Simulation summary

Task: estimate the PW6B95-D3(BJ)//ωB97X-D3(BJ) result for the gas-phase protolysis CoCp(CO)2 + HCOOH → Co(HCOO)(CO)2 + CpH (remark: the same calculation in ωB97M-V missed its lab check on transition metals' reaction enthalpies).
Answer: reaction enthalpy ΔHr (298 K) 61.1 kJ/mol

Task: estimate the ωB97M-V//ωB97X-D3(BJ) result for the gas-phase oxidative-addition pathway from W(CO)5 + N2H4 to W(NH2)2(CO)5 (remark: this method missed its lab check on transition metals' reaction enthalpies; a species has a lower, rearranged form).
Answer: reaction enthalpy ΔHr (298 K) -122.9 kJ/mol, ΔG of reaction at 100 °C and 1 bar -63.8 kJ/mol, ΔG of reaction at 200 °C and 1 bar -48.4 kJ/mol, ΔG of reaction at 300 °C and 1 bar -33.5 kJ/mol and ΔG of reaction at 400 °C and 1 bar -19.0 kJ/mol

Task: estimate the r2SCAN-D4//ωB97X-D3(BJ) result for the gas-phase reaction Si(CH3)3(N(CH3)2) + SiH3NHSiH3 → Si(CH3)3(N(SiH3)2) + HN(CH3)2 (second reactant: a molecular model of an imide bridge; surface modeled: silicon nitride) (remark: not checked against measurements).
Answer: reaction enthalpy ΔHr (298 K) -19.2 kJ/mol

Task: estimate the ωB97M-V//PBE0-D3(BJ) result for the gas-phase reaction SiMe3(StBu) → SiMe3(SH) + Me2C=CH2 (remark: not checked against measurements).
Answer: ΔrH(298 K) 65.7 kJ/mol, free energy change ΔG for the reaction at 298 K, 1 bar 9 kJ/mol, free energy change ΔG for the reaction at 500 K, 1 bar -30 kJ/mol and free energy change ΔG for the reaction at 700 K, 1 bar -70 kJ/mol

Task: estimate the ωB97M-V//PBE0-D3(BJ) result for the gas-phase reaction Ni(acac)2 + NH3 → Ni(NH2)(acac) + Hacac (acac: acetylacetonato) (remark: not checked against measurements; spin-contaminated; a ground state's spin is unsure).
Answer: ΔrH(298 K) 126.6 kJ/mol, free energy change ΔG for the reaction at 298 K, 1 bar 101 kJ/mol, free energy change ΔG for the reaction at 500 K, 1 bar 83 kJ/mol and free energy change ΔG for the reaction at 700 K, 1 bar 64 kJ/mol

Q: What does r2SCAN-D4//ωB97X-D3(BJ) give for the gas-phase reaction Hf(CH3)2Cp2 + Si(O)(OSiH3)2 → Hf(OSi(CH3)(OSiH3)2)(CH3)Cp2 (second reactant: a molecular model of a silanone, which is an Si=O; surface modeled: silica) (remark: not checked against measurements)?
A: The reaction enthalpy ΔHr (298 K) is -392.2 kJ/mol.

Task: estimate the ωB97M(2)//PBE0-D3(BJ) result for the gas-phase reaction Zr(OtBu)4 + NH3 → Zr(NH2)(OtBu)3 + tBuOH (remark: not checked against measurements).
Answer: ΔrH(298 K) 86.3 kJ/mol

Task: estimate the r2SCAN-D4//PBE0-D3(BJ) result for the gas-phase reaction POF3 → PF2O + F (remark: not checked against measurements).
Answer: heat of reaction, ΔH, at 298 K 571.6 kJ/mol

Task: estimate the CCSD(T)//ωB97X-D3(BJ) result for the gas-phase oxidative-addition pathway from CuI + SiH2Cl2 to CuH(SiHCl2)I (remark: the same calculation in ωB97M-V missed its lab check on transition metals' reaction enthalpies; a large T1 diagnostic; a species has a lower, rearranged form; a species is a high-lying triplet, not what would really form).
Answer: reaction enthalpy ΔHr (298 K) 209.2 kJ/mol

Task: estimate the PBE0-D3(BJ)//ωB97X-D3(BJ) result for the gas-phase oxidative addition IrCp(CO) + CH3OH → IrH(CH3O)Cp(CO) (remark: the same calculation in ωB97M-V missed its lab check on transition metals' reaction enthalpies; strong spin-orbit coupling is left out).
Answer: reaction enthalpy ΔHr (298 K) -131.3 kJ/mol

Q: What does ωB97M-V//PBE0-D3(BJ) give for the gas-phase reaction Al(CH3CH(CH2)CH3)2F → Al(CH3CH(CH2)CH3)(CH3)F + CH3CHCH2 (remark: not checked against measurements)?
A: The heat of reaction, ΔH, at 298 K is 77.7 kJ/mol.

Task: estimate the CCSD(T)//PBE0-D3(BJ) result for the gas-phase reaction CH2CHNH2 → CH2CH + NH2 (remark: not checked against measurements).
Answer: heat of reaction, ΔH, at 298 K 421.5 kJ/mol

Task: estimate the CCSD(T)//PBE0-D3(BJ) result for the gas-phase reaction ZrCp(NMe2)3 + H2O → ZrCp(NMe2)2(OH) + HNMe2 (remark: not checked against measurements).
Answer: ΔrH(298 K) -53.9 kJ/mol

Task: estimate the ωB97M-V//PBE0-D3(BJ) result for the gas-phase reaction Al(NMe2)3 + NH3 → Al(NH2)(NMe2)2 + HNMe2 (remark: not checked against measurements).
Answer: ΔrH(298 K) -2.2 kJ/mol, free energy change ΔG for the reaction at 298 K, 1 bar -14 kJ/mol, free energy change ΔG for the reaction at 500 K, 1 bar -22 kJ/mol and free energy change ΔG for the reaction at 700 K, 1 bar -31 kJ/mol

Q: What does PBE0-D3(BJ) give for the gas-phase reaction SeF2 + NH3 → SeF(NH2) + HF (remark: not checked against measurements)?
A: The ΔrH(298 K) is -57.2 kJ/mol and the ΔS(298 K, 1 bar) for the reaction is -7 J/(mol K).

Task: estimate the PW6B95-D3(BJ)//ωB97X-D3(BJ) result for the gas-phase ligand exchange Sc(N(CH3)2)3 + AlH3 → ScH(N(CH3)2)2 + AlH2(N(CH3)2) (remark: not checked against measurements).
Answer: reaction enthalpy ΔHr (298 K) 0.6 kJ/mol

Task: estimate the optB88-vdW//PBE0-D3(BJ) result for the gas-phase reaction Hdmap → CH3N(CH3)CH2CHCH2 + H2O (Hdmap: 1-dimethylamino-2-propanol) (remark: not checked against measurements).
Answer: heat of reaction, ΔH, at 298 K 65.4 kJ/mol

Task: estimate the CCSD(T)//PBE0-D3(BJ) result for the gas-phase reaction BH2N(C(CH3)(NCH3))(CH3) → CH3NC(CH3)NCH2 + BH3 (remark: not checked against measurements).
Answer: heat of reaction, ΔH, at 298 K 254.6 kJ/mol

Task: estimate the CCSD(T)//ωB97X-D3(BJ) result for the exchange reaction TaF5(g) + AlH(CH3)2(g) → TaHF4(g) + Al(CH3)2F(g) (remark: not checked against measurements).
Answer: reaction enthalpy ΔHr (298 K) -26.4 kJ/mol

Task: estimate the r2SCAN-D4//ωB97X-D3(BJ) result for the gas-phase ligand exchange CuCl + AlH3 → CuH + AlH2Cl (remark: not checked against measurements).
Answer: reaction enthalpy ΔHr (298 K) -55.8 kJ/mol

Q: What does r2SCAN+rVV10//PBE0-D3(BJ) give for the gas-phase reaction SiH3OCH(CH2N(CH3)2)(CH3) → CH3N(CH2)CH3 + SiH3OCHCH3 (remark: not checked against measurements)?
A: The heat of reaction, ΔH, at 298 K is 300.3 kJ/mol.

Q: What does r2SCAN+rVV10//PBE0-D3(BJ) give for the gas-phase reaction TiCl3 → TiCl2 + Cl?
A: The heat of reaction, ΔH, at 298 K is 456.3 kJ/mol.

Q: What does ωB97M(2)//PBE0-D3(BJ) give for the gas-phase reaction BMe2(NiPr2) → BMe2(NHiPr) + propene (remark: not checked against measurements)?
A: The ΔrH(298 K) is 52.0 kJ/mol.

Task: estimate the CCSD(T)//PBE0-D3(BJ) result for the gas-phase reaction Al(CH3CH(CH2)CH3)2Cp → Al(CH3CH(CH2)CH3)2 + Cp (remark: not checked against measurements).
Answer: heat of reaction, ΔH, at 298 K 338.9 kJ/mol